{"formula": "tetragonal La3Nb2N6", "sg": "I4/mmm, tetragonal", "case": "r2SCAN-relaxed structure", "xc": "r²SCAN", "Fermi velocity averaged over the Fermi surface [×10⁵ m/s]": 5.92}
{"formula": "ZrIr", "sg": "Cmcm", "case": "r2SCAN structure, axes a < c < b", "xc": "r2SCAN + SOC", "Fermi velocity averaged over the Fermi surface [×10⁵ m/s]": 5.93}
{"formula": "BaZn2Si2", "sg": "I4/mmm", "case": "r2SCAN structure", "xc": "LAK", "Fermi velocity averaged over the Fermi surface [×10⁵ m/s]": 8.71}
{"formula": "LiRuSn4", "sg": "I4/mcm", "case": "r2SCAN structure", "xc": "r2SCAN + SOC", "Fermi velocity averaged over the Fermi surface [×10⁵ m/s]": 5.43}
{"formula": "orthorhombic Y4C5", "sg": "Pbam, orthorhombic", "case": "r2SCAN-relaxed structure, c < a < b", "xc": "r2SCAN + SOC", "Fermi velocity averaged over the Fermi surface [×10⁵ m/s]": 4.74}
{"formula": "SrCdGe", "sg": "Pnma", "case": "r2SCAN structure, axes b < a < c", "xc": "r²SCAN", "remark": "its Fermi surface is small, so slight doping could change this greatly", "Fermi velocity averaged over the Fermi surface [×10⁵ m/s]": 3.88}
{"formula": "PtHg4", "sg": "Im-3m", "case": "r2SCAN structure", "xc": "PBEsol", "Fermi velocity averaged over the Fermi surface [×10⁵ m/s]": 6.94}
{"formula": "tetragonal LuCoGa5", "sg": "P4/mmm, tetragonal", "case": "r2SCAN-relaxed structure", "xc": "PBEsol", "Fermi velocity averaged over the Fermi surface [×10⁵ m/s]": 7.58}
{"formula": "Lu5Pt3", "sg": "P63/mcm", "case": "r2SCAN structure", "xc": "LAK", "Fermi velocity averaged over the Fermi surface [×10⁵ m/s]": 3.21}
{"formula": "orthorhombic SrIn", "sg": "Fdd2, orthorhombic", "case": "r2SCAN-relaxed structure, c < a < b", "xc": "PBEsol", "Fermi velocity averaged over the Fermi surface [×10⁵ m/s]": 3.09}
{"formula": "orthorhombic Lu3Cu3Ga8", "sg": "Immm, orthorhombic", "case": "r2SCAN-optimized geometry with lattice parameters a < b < c", "xc": "PBEsol", "Fermi velocity averaged over the Fermi surface [×10⁵ m/s]": 5.10}
{"formula": "B27 titanium monosilicide", "case": "crystal structure from r²SCAN, cell edges b, c, a in order of increasing length", "xc": "r²SCAN", "Fermi velocity averaged over the Fermi surface [×10⁵ m/s]": 3.92}
{"formula": "shandite-type Ni3Sn2S2", "sg": "R-3m", "case": "r2SCAN structure", "xc": "HSE06", "Fermi velocity averaged over the Fermi surface [×10⁵ m/s]": 7.54}
{"formula": "monoclinic Zr7P4", "sg": "C2/m, monoclinic", "case": "crystal structure from r²SCAN, cell edges b, c, a in order of increasing length", "xc": "r²SCAN", "Fermi velocity averaged over the Fermi surface [×10⁵ m/s]": 2.64}
{"formula": "Lu2NiSn6", "sg": "Cmmm", "case": "r2SCAN structure, axes a < c < b", "xc": "r2SCAN + SOC", "Fermi velocity averaged over the Fermi surface [×10⁵ m/s]": 8.21}
{"formula": "orthorhombic scandium monogermanide (ScGe)", "sg": "Cmcm, orthorhombic", "case": "r2SCAN-relaxed structure, c < a < b", "xc": "PBEsol", "Fermi velocity averaged over the Fermi surface [×10⁵ m/s]": 4.74}
{"formula": "LaTiGe3", "sg": "P63/mmc", "case": "r2SCAN structure", "xc": "r²SCAN", "Fermi velocity averaged over the Fermi surface [×10⁵ m/s]": 5.28}
{"formula": "L12 TiPt3", "sg": "Pm-3m", "case": "r2SCAN structure", "xc": "PBEsol", "Fermi velocity averaged over the Fermi surface [×10⁵ m/s]": 4.56}
{"formula": "tetragonal PtPb4", "sg": "P4/nbm, tetragonal", "case": "r2SCAN-relaxed structure", "xc": "r2SCAN + SOC", "Fermi velocity averaged over the Fermi surface [×10⁵ m/s]": 5.63}
{"formula": "Ta2Te3", "sg": "C2/m", "case": "r2SCAN structure, axes b < c < a", "xc": "HSE06", "remark": "without dispersion, so weakly bound layers or chains may lie too far apart", "Fermi velocity averaged over the Fermi surface [×10⁵ m/s]": 3.52}
{"formula": "AuCu3-type YTl3", "sg": "Pm-3m, cubic", "case": "r2SCAN-relaxed structure", "xc": "HSE06", "Fermi velocity averaged over the Fermi surface [×10⁵ m/s]": 11.0}
{"formula": "orthorhombic LaNi", "sg": "Cmcm, orthorhombic", "case": "at the r2SCAN equilibrium geometry, lattice constants ordered a < c < b", "xc": "r²SCAN", "Fermi velocity averaged over the Fermi surface [×10⁵ m/s]": 4.87}
{"formula": "LaNi2Al3", "sg": "Cmcm", "case": "r2SCAN structure, axes c < b < a", "xc": "r2SCAN + SOC", "Fermi velocity averaged over the Fermi surface [×10⁵ m/s]": 4.33}
{"formula": "hexagonal ZrPtAl", "sg": "P-62c, hexagonal", "case": "r2SCAN-relaxed structure", "xc": "r2SCAN + SOC", "Fermi velocity averaged over the Fermi surface [×10⁵ m/s]": 2.41}